Calculated properties

ScPd7Ga2(100) in I4/mmm, no. 139, 4.0 Å film | HSE06 (remark: doubtful) | density of states within about 0.2 eV of the Fermi level: 0.377 states/eV per atom
ScZrPSe(11-20) in R3m, no. 160, 5.5 Å film | r²SCAN | density of states within about 0.2 eV of the Fermi level: 0.553 states/eV per atom
NbCoSi(001) in P4/nmm, no. 129, 18.5 Å film | r2SCAN+rVV10 | density of states within about 0.2 eV of the Fermi level: 0.446 states/eV per atom
Ni3Cu2Al(0001) in P-3m1, no. 164, 18.5 Å film | HSE06 | density of states within about 0.2 eV of the Fermi level: 0.368 states/eV per atom
In3Se(11-20) in R-3m, no. 166, 5.9 Å film | vdW-DF3-opt1 | density of states within about 0.2 eV of the Fermi level: 0.277 states/eV per atom
CaMgAuIn(110) in C2/m, no. 12, 4.1 Å film | r2SCAN+SOC (remark: doubtful) | density of states within about 0.2 eV of the Fermi level: 0.699 states/eV per atom
Ni2ZnAl2(0001) in P-3m1, no. 164, 9.7 Å film | PBEsol | density of states within about 0.2 eV of the Fermi level: 0.455 states/eV per atom
LaPdAuIn in R3m, no. 160 | r2SCAN+SOC | density of states within about 0.2 eV of the Fermi level: 0.607 states/eV per atom | mean Fermi velocity: 5.159 10⁵ m/s
vanadium aluminum carbide in R3m, no. 160 | PBEsol | density of states within about 0.2 eV of the Fermi level: 0.528 states/eV per atom | mean Fermi velocity: 3.228 10⁵ m/s | shear modulus (Hill average): 138.1 GPa | Young's modulus (Hill average): 330.4 GPa | elastic constant C11: 358.4 GPa | elastic constant C12: 76.97 GPa [experimental value: V2AlC (211 MAX phase, P63/mmc): Young's modulus 283 GPa; V2AlC (P63/mmc): shear modulus 116 GPa]
Pd2Cu in I4/mmm, (001) surface, 11.0 Å film | r2SCAN+SOC (remark: doubtful) | density of states within about 0.2 eV of the Fermi level: 1.086 states/eV per atom
SrMgPt2Si2 in P-3m1, no. 164 | HSE06 | density of states within about 0.2 eV of the Fermi level: 0.303 states/eV per atom
Ti3Mo2Al in P4/mmm, no. 123 | r²SCAN | density of states within about 0.2 eV of the Fermi level: 0.931 states/eV per atom
AuCrTe2(10-10) in R-3m, no. 166, 6.8 Å film | PBEsol | density of states within about 0.2 eV of the Fermi level: 0.424 states/eV per atom | spin polarisation near the Fermi level: 52.42 % | largest spin moment on one atom: 3.503 μB
HfVGa(100) in P4/nmm, no. 129, 3.7 Å film | HISS | density of states within about 0.2 eV of the Fermi level: 0.806 states/eV per atom
NiSi2P3(100) in Imm2, no. 44, 5.2 Å film | r2SCAN+rVV10 | density of states within about 0.2 eV of the Fermi level: 0.375 states/eV per atom
ScHfCoZn in P4mm, (110) surface, 9.0 Å film | r2SCAN+rVV10 | density of states within about 0.2 eV of the Fermi level: 0.639 states/eV per atom | spin polarisation near the Fermi level: 6.63 % | largest spin moment on one atom: 1.453 μB